| Compound | Case | Theory | Remark | Result |
|---|---|---|---|---|
| hydroxylated α-cristobalite SiO$_2$(101) (single silanols, 4.9 OH/nm²) | band of the Si-O stretch of OH bonded to Si (mixed with the bend of OH bonded to Si; motion of the slab's own bonds; the 2nd highest in wavenumber of 3 such; one mode per cell) at the reacting site after the step O-HfBr3* + H → O-HfBr2* + HBr (earlier: HfBr4 binds at O-H and loses Br as HBr), simulation cell of 1.6 nm² | r2SCAN+rVV10 | the product may have lower forms | bond length averaged over the stretching bonds 1.631 Å; k$_∥$ (Cartesian, interatomic, along the bond) 26.1 eV/Å²; proportion of the band due to the named motion 47 % |
| hydroxylated α-Al$_2$O$_3$(0001) surface with 15.3 bridging OH groups per nm² | band of the O-H stretch of weakly hydrogen-bonded OH bonded to two Al and Mo (one mode per cell) at the reacting site before the step O-H* + (O)2MoF4* → (O)3MoF3* + HF (earlier: MoF6 binds at O-H and loses F as HF, then the grafted group loses F as HF to another O-H), simulation cell of 1.4 nm² | r2SCAN+rVV10 | - | bond length averaged over the stretching bonds 0.963 Å; k$_∥$ (Cartesian, interatomic, along the bond) 48.4 eV/Å²; H···O hydrogen-bond length 2.30 Å |
| (NH$_2$ + H)/Si(100)-(2×1) with one pair on every dimer and all pairs oriented alike along the row | band of the symmetric Si-C stretch of CH3 bonded to Si (one mode per cell) at the reacting site after the step N-H* + SiMe3(NMe2) → N-SiMe3* + HNMe2, simulation cell of 1.2 nm² | rev-vdW-DF2 | the product may have lower forms | bond length averaged over the stretching bonds 1.883 Å |
| Ru(0001) + 1/4 ML O (hcp hollows, 2×2) | band of the C-C stretch of CH bonded to two C and Pt (mixed with the bend of CH bonded to two C and Pt; the 2nd highest in wavenumber of 3 such; 2 modes per cell) at the reacting site after the step Pt(MeCp)Me3 → Pt(MeCp)Me2* + Me*, simulation cell of 1.0 nm² | PBEsol | the product may have lower forms | bond length averaged over the stretching bonds 1.429 Å |
| bare hexagonal La2O3(0001) | band of the Si-O stretch of O bonded to three La and Si (mixed with the rock of CH3 bonded to Si; skeletal bend at La bonded to six O; the lower in wavenumber of 2 such; one mode per cell) at the reacting site after the step SiMe3(NMe2) → SiMe3* + NMe2*, 1.2 nm² cell | PBEsol | the product may have lower forms | bond length averaged over the stretching bonds 1.664 Å |
| GaAs(100)-(2×2), ending in As-S pairs | band of the As-S stretch of S bonded to As and two Ga (one mode per cell), 1.3 nm² cell | rev-vdW-DF2 | - | bond length averaged over the stretching bonds 2.373 Å |
| hydroxylated ($\bar{1}$11) face of monoclinic-phase HfO$_2$ with singly coordinated OH at 2.3 nm⁻² and bridging OH at 2.3 nm⁻² | band of the C-H stretch of CH3 bonded to C (mixed with the C-H stretch of CH2 bonded to C and Ga; one mode per cell) at the reacting site after the step O-H* + GaEt3 → O-GaEt2* + C2H6, simulation cell of 1.3 nm² | r2SCAN+rVV10 | the product may have lower forms | bond length averaged over the stretching bonds 1.096 Å; k$_∥$ (Cartesian, interatomic, along the bond) 28.9 eV/Å²; proportion of the band due to the named motion 56 % |
| Mo(110), with half a layer of O in threefold hollows (2×1) | band of the symmetric Si-C stretch of CH3 bonded to Si (one mode per cell) at the reacting site after the step SiMe3(NMe2) → SiMe3* + NMe2*, 1.1 nm² cell | PBEsol | the product may have lower forms | bond length averaged over the stretching bonds 1.864 Å |
| OH-terminated amorphous InGaZnO$_4$ (6.9 OH nm⁻²) | band of the O-H stretch of OH bonded to Ga (one mode per cell) at the reacting site before the step O-ZrCl3* + H2O → O-ZrCl2(OH)* + HCl (earlier: ZrCl4 binds at O-H and loses Cl as HCl), simulation cell of 1.2 nm² | r2SCAN+rVV10 | one small patch, and a learned potential made the glass; other bonds also changed, which the equation doesn't show | bond length averaged over the stretching bonds 0.963 Å; k$_∥$ (Cartesian, interatomic, along the bond) 49.8 eV/Å² |
| clean (111) surface of aluminum | band of the Hf-N stretch of N bonded to two C and Hf (mixed with the rock of CH3 bonded to N; 2 modes per cell) at the reacting site after the step Hf(NMe2)4 → Hf(NMe2)3* + NMe2*, simulation cell of 1.1 nm² | rev-vdW-DF2 | the product may have lower forms | bond length averaged over the stretching bonds 2.038 Å |
| bare Ir(111) | band of the symmetric Mo-F stretch of F bonded to Ir and Mo (mixed with the skeletal bend at Mo bonded to five F and Ir; the higher in wavenumber of 2 such; one mode per cell) at the reacting site after the step MoF6 → MoF5* + F*, 1.0 nm² cell | PBEsol | the product may have lower forms | bond length averaged over the stretching bonds 2.129 Å |
| β-Si3N4(0001) with 6.0 NH2 and 6.0 NH per nm² | band of the N-H stretch of hydrogen-bonded NH2 bonded to Si (the lower in wavenumber of 2 such; one mode per cell) at the reacting site before the step N-H* + N-Hf(NH2)3* → (N)2Hf(NH2)2* + NH3 (earlier: HfCl4 binds at N-H and loses Cl as HCl, then NH3 replaces the grafted group's Cl with NH2, releasing HCl (three times)), 1.5 nm² cell | r2SCAN+rVV10 | - | bond length averaged over the stretching bonds 1.026 Å; k$_∥$ (Cartesian, interatomic, along the bond) 35.9 eV/Å²; H···N hydrogen-bond length 2.01 Å |
| bare TiO$_2$(110) in the rutile structure | band of the symmetric Mo-O stretch of O bonded to Mo and two Ti (mixed with the Mo-O stretch of O bonded to Mo and Ti; one mode per cell) at the reacting site after the step MoO2Cl2 → MoO2Cl* + Cl*, simulation cell of 1.1 nm² | PBEsol | the product may have lower forms | bond length averaged over the stretching bonds 1.906 Å |
| clean (100) surface of copper | band of the antisymmetric C-H stretch of CH3 bonded to Si (6 modes per cell) at the reacting site after the step SiMe3(NMe2) → SiMe3* + NMe2*, simulation cell of 1.0 nm² | rev-vdW-DF2 | the product may have lower forms | bond length averaged over the stretching bonds 1.104 Å |
| (SH + H)/Ge(100)-(2×1) with one pair on every dimer and all pairs oriented alike along the row | band of the antisymmetric Hf-N stretch of N bonded to two C and Hf (mixed with the rock of CH3 bonded to N; symmetric N-C stretch of CH3 bonded to N; one mode per cell) at the reacting site after the step S-H* + Hf(NMe2)4 → S-Hf(NMe2)3* + HNMe2, simulation cell of 1.3 nm² | rev-vdW-DF2 | the product may have lower forms | bond length averaged over the stretching bonds 2.022 Å |